First-principles data

Within HSE06-D3(BJ)//r²SCAN+rVV10, the reaction O-H* + MoO2Cl2 → O-MoO2Cl* + HCl (first ligand exchange) on hydroxylated m-ZrO2(-111) slab carrying 2.3 terminal OH, 2.3 bridging OH and 2.3 H2O per square nanometre (lateral cell size 1.33 nm²) (remark: other bonds change too) is found to have a calculated thin-slab band gap including surface states after the reaction and removal of any gaseous product of 3.91 eV, a highest occupied orbital energy E_HOMO of the reacted slab (vacuum level at zero, any gaseous product desorbed) of -7.77 eV and a slab ε_LUMO referenced to the vacuum level (after the step, any evolved gas removed) of -3.86 eV.
an N vacancy with added OH near the Si3N4/Si(001) interface (0.1 Å from interface 1 on the Si side) was studied in HISS (remark: one site in one model; one charge is only metastable; the passivant doesn't stay bonded at the defect; the same calculation in HSE06 missed its lab check), where its Fermi energy relative to the Si VBM at which charge states +1 and 0 are equally stable equals -0.42 eV, its Fermi energy relative to the Si VBM at which charge states 0 and -1 are equally stable equals 2.85 eV, its Fermi energy relative to the Si VBM at which charge states 0 and -2 are equally stable equals 2.36 eV and its Fermi energy relative to the Si VBM at which charge states -1 and -2 are equally stable equals 1.86 eV.
The band of the O-H stretch of hydrogen-bonded OH bonded to Al and Hf (one mode per cell) at the reacting site after the step O-H* + HfCl4 → O-HfCl3* + HCl on AlN(10-10), with one OH on each top Al and one H on each top N (0.9 nm² cell) was studied in HSE06-D3(BJ) (remark: the product may have lower forms), where its harmonic normal-mode frequency equals 3535 cm^-1.
Within LAK on r²SCAN geometries, a Ga atom (bonded to 4 O; 3.30 Å from the defect) at an O vacancy holding two H (charge 0; as two H on metals; the missing O was bonded to 1 In, 1 Ga and 1 Zn; nearest metals Zn at 1.8 Å, Ga at 2.1 Å, In at 2.6 Å, Ga at 3.1 Å and Ga at 3.2 Å) in a-In–Ga–Zn–O with cation ratio In:Ga:Zn = 1:2:1 (remark: such values missed their lab check; a learned potential made the glass) is found to have a gallium-71 quadrupolar coupling C_Q of 9.4 MHz.
C on Si's site near the interface of nitrided SiO2 on the polar faces of 4H-SiC (1.1 Å into the 4H-SiC from interface 2, the C face, (000-1), of 4H-SiC against nitrided SiO2, at a site bonded to 2 C + 2 N) was studied in HISS (remark: one site in one model; includes a wider rearrangement of the stack; its rebonding leaves an atom further out short of a bond; the same calculation in HSE06 missed its lab check), where its thermodynamic charge-state transition energy (+1/0) measured from the valence band top of 4H-SiC equals 1.80 eV.
The reaction Ta(NMe2)5 → Ta(NMe2)4* + NMe2* (dissociative adsorption) on bare anatase TiO2(101) (1.16 nm² cell) was studied in r²SCAN+rVV10 (remark: crowded by its periodic images), where its transition-state Bader charge of the reacting Ti atom equals 2.32 e, its transition-state Bader charge of the reacting O atom equals -1.24 e, its transition-state Bader charge of the reacting Ta atom equals 2.67 e and its transition-state Bader charge of the reacting N atom equals -1.17 e.
gaseous singlet CoH(C2H5)I(PF3)3 was studied in ωB97X-D3(BJ) (remark: a species has a lower, rearranged form; a species is a high-lying singlet, not what would really form), where its electric dipole moment equals 2.83 D.
Within r²SCAN+rVV10, the etch step (*Ge)(*GeH)GeCl2 + Cl2(g) → (*GeH)GeCl3 + *GeCl (Cl2 breaking the Ge-Ge back bond; once the site has reacted with 1 HCl) on Ge(110), with one H on each top Ge atom (1.36 nm² cell) is found to have a ZPE correction to the reaction energy (separated reactants → product) of 0.04 eV.
C on O's site with added H near the interface of amorphous HfO2 on amorphous InGa3Zn2O8 (0.1 Å into the amorphous HfO2 from interface 1) was studied in r²SCAN (remark: one site in one model; includes a wider rearrangement of the stack; its depth differs with its charge; not checked against measurements), where its hydrogen binding energy (positive when bound, relative to the free atom) for a charge-conserving reaction at q = +4 equals 1.93 eV, its hydrogen binding energy (positive when bound, relative to the free atom) for a charge-conserving reaction at q = +2 equals 2.56 eV and its hydrogen binding energy (positive when bound, relative to the free atom) for a charge-conserving reaction at q = +1 equals 3.62 eV.
Mg on Ga's site next to S on O's site in beta-Ga2O3 (C2/m) (charge +3, at a 6-fold site of Ga and a 3-fold site of O, C1 symmetry, local vibrational mode: the highest of 2, mainly a stretch of O-S) was studied in HSE06 at r²SCAN's lattice (remark: its lab check passed, but had no case like this; may lie within the host's longitudinal optical band), where its mode frequency (harmonic) equals 895 cm^-1.
Within r²SCAN+rVV10//rev-vdW-DF2, the reaction Ti(CH3)2Cp2(g) + SiH4(g) → TiSi(s) + 16/7 CpH(g) + 2 H2(g) + 4/7 CH4(g) (remark: this method missed its lab check, putting depositions too far uphill) is found to have a ZPE-uncorrected reaction energy (electronic energies only) of 0.89 eV, a thermodynamic driving force as ΔG of reaction at 200 °C, each gas at 1 bar of -1.04 eV, a thermodynamic driving force as ΔG of reaction at 300 °C, each gas at 1 bar of -1.41 eV and a thermodynamic driving force as ΔG of reaction at 400 °C, each gas at 1 bar of -1.78 eV.
C on Si's site next to a vacancy of Si in 4H-SiC (P63mc) (on the hexagonal site of Si and the quasi-cubic site of Si, net spin 2 μB at charge -2 and 1 μB at charge -3) was studied in HSE06 (remark: the spin is unsure; such values missed their lab check), where its emission linewidth at 0 K for hole capture by the -3 charge state equals 0.34 eV.
An In atom (bonded to 5 O; 3.92 Å from the defect) at an O vacancy (charge +2; the missing O was bonded to 2 In and 2 Zn; nearest metals Zn at 2.1 Å, In at 2.2 Å, In at 2.6 Å, Zn at 2.8 Å and Zn at 3.1 Å) in a-In–Ga–Zn–O with cation ratio In:Ga:Zn = 5:1:6 was studied in LAK on r²SCAN geometries (remark: such values missed their lab check, which had only other elements; a learned potential made the glass), where its C_Q(¹¹⁵In) equals -120 MHz.
Iron incorporated on the silicon sublattice (Fe_Si) in sinoite (Si2N2O) (spin state with total moment 5 μB for defect charge -1 and 4 μB for defect charge -2) was studied in HSE06, where its trap level Et − Ev (2−/−) equals 4.65 eV and its trap depth Ec − Et (2−/−) equals 1.95 eV.
Within rev-vdW-DF2, the reaction NiCp(NO)* → Ni(cyclo[CCHCHCHCH])(NO)* + H* on Ni-terminated δ-Ni2Si(100) (axes b < a < c) precovered with 13.4 Si per nm² (lateral cell area: 1.05 nm²) (remark: this method missed its lab check on clean surfaces' barriers; the surface itself rearranges) is found to have an Ea,app (from the gas-phase reactant) of -1.00 eV.
Within HSE06, H_i close to the Si(001)–Si2N2O boundary (1.0 Å into the Si from interface 1, bonded to 1 Si at charge +1 and to 1 Si at charge -1, EF at the Si VBM, vs. H2 molecules) (remark: one site in one model; its depth differs with its charge; not checked against measurements) is found to have a ΔEf, charge state -1 of 2.11 eV.